Calculated properties

r2SCAN predicts that a pair of boron interstitials in copper (#225) (108-site supercell, pair separation 3.96 Å, 1 common host neighbor, each B coordinated by 6 Cu) (remark: not checked against measurements; the lone B has another site of nearly the same energy; the interaction reaches far, so further shells and periodic images may matter; may not be converged with the k-mesh) has a binding energy (positive for attraction) of 0.095 eV.

RPBE on rescaled r2SCAN geometries predicts that the defect pair of interstitial nitrogen and off-center fluorine substituting for aluminum in aluminum (#225) (cell with 108 lattice sites, solute–solute distance 2.74 Å, 1 bridging host atom, F 3-fold and N 4-fold coordinated to Al) (remark: not checked against measurements; takes r2SCAN's k-mesh correction, which is too large for this functional; may include binding to the vacancy beside F; the interaction reaches far, so further shells and periodic images may matter) has a binding energy (positive for attraction) of 0.317 eV.